We ran DFT (PBEsol) on monoclinic ordered Ga0.25Sc0.75N [C2/m] and found that its volume is 10.8 Å³ per atom.
When trigonal PbMgS2 [P3m1] (same cell size and shape as PbCdS2) is calculated with r2SCAN meta-GGA, the calculated smallest direct gap is 2.120 eV.